α-cristobalite SiO2(101) surface with 4.9 single silanol groups per nm², band of the bend of OH bonded to Mo and Si (one mode per cell) at the reacting site after the step Mo(CO)6 → Mo(CO)5* + CO, 1.6 nm² surface cell / r²SCAN+rVV10 (remark: such values missed their lab check in r2SCAN+rVV10; the product may have lower forms) / harmonic wavenumber 1129 cm-1 / harmonic wavenumber with D in place of H 834 cm-1
bare Si(001) slab with the (2×1) reconstruction, gain peak (mostly the Si-H stretch of SiH2 bonded to C and Si) in the infrared difference spectrum (after less before, reacting groups only, field normal to the surface, 20 cm-1 line width) of the step SiH3CH3(g) → SiH2CH3* + H* (at the two atoms of one dimer (bare Si and bare Si)), 2.4 nm² surface cell / r²SCAN+rVV10 (remark: the product may have lower forms) / harmonic wavenumber 2193 cm-1